Calculations on a Si dangling bond (backed by two Si and one O) near the interface of SiO2 on Si(001) under 1.5% biaxial tension (0.8 Å into the Si from interface 2) with DFT-HSE06 (remark: one site in one model) yield a net spin magnetic moment in charge state 0 of 1 μ_B, a length of the shortest bond formed by the Si atom, with O, charge state 0 of 1.638 angstrom, a Q(Si) from IAO analysis, charge state 0 of 0.54 e and a highest Hirshfeld atomic spin density, on Si, q = 0 of 0.54 μ_B.
With DFT-r2SCAN, we obtain for O-vacancy defect in amorphous Ga2O3 (number of atoms: 180, sample index: 2, Fermi level: CBM, reference: ½O2) (remark: a learned potential made the glass; not checked against measurements) an E_form,min + E_mig (long-range), charge +2 of 4.81 eV.
With B2GP-PLYP-D3(BJ)//ωB97X-D3(BJ), we obtain for the gas-phase dissociation Mg(NEt2)(OH) → Mg(NEt2) + OH (remark: not checked against measurements) a bond cleavage energy at 0 K of 4.71 eV.
Calculations on gaseous CF3CHFCHF2⁺ (doublet, cation of: 1,1,1,2,3,3-hexafluoropropane) with ωB97X-D3(BJ) yield a length of the shortest C-F bond of 1.277 angstrom, a greatest internuclear distance among the carbon–fluorine bonds of 1.328 angstrom, a bond length between C and H of 1.098 angstrom, a shortest C–C bond of 1.546 angstrom and a longest C–C bond distance of 2.049 angstrom.
Calculations on the H-transfer step from adsorbed CHCHCO to the Ru(0001) surface, CHCHCO* → CCHCO* + H* with rev-vdW-DF2 (remark: not checked against measurements) yield a reaction energy with each species adsorbed separately of -0.20 eV.
Calculations on a single Ru adatom on one layer of pseudomorphic Co on Cu(100) with DFT-PBEsol (remark: the same calculation in r2SCAN+rVV10 missed its lab check on metal adatoms; the adatom is metastable, as it's lower once it enters or rearranges the surface; the added element's arrangement is assumed) yield an adsorption energy relative to the free atom (negative = bound) of -6.613 eV.
With DFT-r2SCAN, we obtain for B-doped wurtzite AlN with B on 16.7% of cation sites, filling adjacent (0001) planes one after another (no applied stress or strain, Al40B8N48 cell, mono-domain) (remark: the same calculation in r2SCAN+rVV10 missed its lab check) a d33 piezoelectric coefficient of 5.0 pm/V, a d31 piezoelectric coefficient of -1.9 pm/V, a d15 piezoelectric coefficient of -2.5 pm/V and a substrate-clamped piezoelectric response d33,f along c of 3.91 pm/V.
Calculations on the protolytic equilibrium [HfCl(OH)3(H2O)2] ⇌ [HfCl(OH)4(H2O)]⁻ + H⁺ in aqueous medium with ωB97M-V/SMD//B3LYP-D4 with 12 explicit outer waters plus a DLPNO-CCSD(T) correction found without them (remark: the same calculation in ωB97M-V/SMD missed its lab check; the method's mean absolute error on like measurements is 1.9 log units) yield a −log₁₀ Ka (T = 25 °C) of 5.9.